First-principles data

According to LDA, a (010) slab of strontium yttrium gold selenide (SrYAuSe$_3$) (thickness t ≈ 8 Å (ordered-cell indices), Te substitution at the outermost Se sites) has a conduction band minimum below the vacuum level of 4.26 eV.

According to GAM, a (001) slab of zinc tungsten oxide (t$_{film}$ ≈ 8 Å, surface ∥ parent {101}_tet, S replacing the outermost O) has a conduction band minimum below the vacuum level of 5.43 eV.

At the r2SCAN+SOC level, Ga substituting for Cd in CdZn3Te4 (space group R3m) (1 in 4) (remark: doubtful: it includes the strain energy of another functional's geometry) shows a substitution energy E$_{sub}$ of 1.18 eV.

According to PBEsol, a neutral S vacancy defect (site 6 of 6) in lead cadmium sulfide (PbCdS$_2$) (space group P1) (24-atom cell, chemical potentials of the pure elements) has a formation enthalpy of 2.23 eV.

At the LDA level, the (110) surface of TiFeCoGa (space group F-43m) (8.1 Å film) (remark: doubtful) shows a vacuum work function of 4.81 eV.

According to TM, a neutral Ga vacancy defect (site 5 of 8) in a sheet of Ga$_4$Te$_2$SeS (32-atom simulation cell) (remark: doubtful) has a conduction band minimum below the vacuum level of 5.28 eV.

According to LDA, a neutral Fe-on-Ta antisite in Ba2FeTaO6 (space group Fm-3m) (40-atom cell) (remark: not the ground state; doubtful: the moment doesn't fit the electron count, so bands are partly filled on this k-mesh) has a total magnetization of the cell of 22.15 μ_B and a largest local magnetic moment (spin contribution) of 3.901 μ_B.

According to LDA, a neutral Ge vacancy defect (site 5 of 5) in tin germanide (SnGe$_{11}$) (space group C222) (24-atom supercell, Sn-rich conditions) has a formation enthalpy of 2.43 eV.

At the PBEsol level, intermetallic Y$_2$RuNi (space group Fm-3m) shows an average volume per atom of 18.8 Å^3/atom.

At the PBEsol level, Zn substituting for Al in MgLa3Al2 (space group P4/mmm) (1 in 8) shows a substitution energy E$_{sub}$ of 0.06 eV.

According to PBEsol, silver copper antimonide (AgCuSb) (space group P4/nmm) has a formation energy per atom of 0.04 eV per atom.

At the SG4 level, the (11-20) surface of RbKAg2Te2 (space group P-3m1) (9.5 Å film) shows a conduction band minimum below the vacuum level of 2.71 eV.

According to HSEsol, a (10-10)-oriented surface of lithium gallium lead oxide (LiGaPb$_2$O$_6$) (space group P-31m) (14.0 Å thick film) has a computed VBM–CBM gap of 1.27 eV.

According to AM05, Zr$_2$Al$_2$Si$_2$C$_5$ (space group R-3m) has a DOS within ~0.4 eV of E$_F$ of 0.134 states/eV per atom.

At the GAM level, intermetallic Sc$_2$Pd$_4$ZnIn (space group R-3m) (remark: doubtful: it includes the strain energy of another functional's geometry) shows a formation energy per atom of -0.70 eV per atom.

According to PBEsol, Sn incorporated on the Sb sublattice (next to 3 Ga and 1 In) in InGa$_7$P$_6$Sb$_2$ (space group Pm) (sublattice concentration 1/4) (remark: doubtful) has a substitution energy E$_{sub}$ of 0.59 eV.

At the r2SCAN level, a (010)-oriented surface of Cs$_2$Ge$_3$Te$_5$ (space group C2/m) (8.7 Å thick film) shows a specific surface energy of 0.20 J/m^2.

At the optB88-vdW level, P substituting for C in Ta2GaC MAX phase (space group P63/mmc) (1 in 8) shows a DOS within ~0.4 eV of E$_F$ of 0.417 states/eV per atom.

According to OFR2, P incorporated on the Ge sublattice (next to 4 Ge) in GeSi$_2$ (space group P-3m1) (sublattice concentration 1/16) (remark: doubtful: it includes the strain energy of another functional's geometry) has a substitution energy E$_{sub}$ of 0.40 eV.

According to PET-OMat-S (machine-learned potential), Hf$_6$TiMoC$_6$N$_2$ (space group Imm2) has a compression modulus of 246 GPa.

At the r2SCAN level, neutral Nb on the Sn site in intermetallic TiNbSn$_4$ (space group I4/mcm) (24-atom simulation cell) shows a DOS within ~0.4 eV of E$_F$ of 0.560 states/eV per atom.

According to r2SCAN, neutral Zr on the Hf site in hafnium zirconium gallium antimonide (Hf$_3$Zr$_7$Ga$_3$Sb$_3$) (space group P-62m) (32-atom cell, chemical potentials of the pure elements) has a formation enthalpy of -0.34 eV.

According to CAM-B3LYP, neutral Sn on the Te site in Ag$_2$ZnSnS$_2$Te$_2$ (space group Fmm2) (32-atom simulation cell) has a computed largest eigenvalue gap in the neighborhood of the Fermi level of 2.908 eV and a computed HOMO-LUMO gap of 2.908 eV.

According to r2SCAN, the (001) surface of Hf2Ta3 (space group C2/m) (11.6 Å film) has an average nearest-neighbor distance of 2.777 Å, a film thickness measured between the outermost atomic centers of 10.95 Å and a minimum nearest-neighbour distance of 2.662 Å.